Computed values

splitting of chemisorbed Ru(OH) into a ruthenium adatom and adsorbed OH on Ru(0001) by harmonic transition-state theory on RPBE//rev-vdW-DF2 → log10(kf/s⁻¹) at 200 °C 1.3, log10(kf/s⁻¹) at 300 °C 3.2, log10(kf/s⁻¹) at 400 °C 4.5, log10 of the reverse rate coefficient in s⁻¹ per surface site at 300 °C, for unit coverages of the reacting species 10.1